First-principles data

- RbCaSbCl₆ [P312]: MACE-MPA-0+D3(BJ) (machine-learned potential) (remark: without LO-TO splitting) maximum zone-center phonon frequency (no LO-TO splitting) 252 cm⁻¹